Calculated properties

formula, symmetry, system, theory, result
hexagonal HfZrN₂, #187, "Ta at the Hf position, 12.5% Ta", GGA-PBEsol, D(E) averaged from about 0.4 eV below to about 0.4 eV above EF 0.260 states/eV per atom
Ta₃AlC₂ MAX phase, -, "In at the Ta position (3-fold site), 1 in 24", r²SCAN, D(E) averaged from about 0.4 eV below to about 0.4 eV above EF 0.238 states/eV per atom
TaRh2Ga, P4/mmm, "neutral Ga vacancy, 32-atom cell", HSE, D(E) averaged from about 0.4 eV below to about 0.4 eV above EF 0.457 states/eV per atom
orthorhombic SrPdAuGa₂, #67, "Cu at the Pd position, 1 in 6", HSE12s, D(E) averaged from about 0.4 eV below to about 0.4 eV above EF 0.398 states/eV per atom
tetragonal USiSe, #139, "neutral interstitial B, 30-atom cell", GGA-PBEsol, D(E) averaged from about 0.4 eV below to about 0.4 eV above EF 1.675 states/eV per atom; spin polarization P close to the Fermi level 61.64 %; net spin magnetization integrated over the cell 17.42 μ_B; maximum local spin moment 1.563 μ_B
tetragonal Ti₂Mn₂Ir₂AlGe, #115, -, r²SCAN, D(E) averaged from about 0.4 eV below to about 0.4 eV above EF 0.587 states/eV per atom; spin polarization P close to the Fermi level -75.59 %; maximum local spin moment 0.669 μ_B
cubic PtSbS, #198, "neutral vacant Pt site, 24-atom cell", r²SCAN, D(E) averaged from about 0.4 eV below to about 0.4 eV above EF 0.322 states/eV per atom
cubic Mg₂Sc₆N, #225, "neutral native Sc interstitial, 36-atom cell", MS-B86bl, D(E) averaged from about 0.4 eV below to about 0.4 eV above EF 1.031 states/eV per atom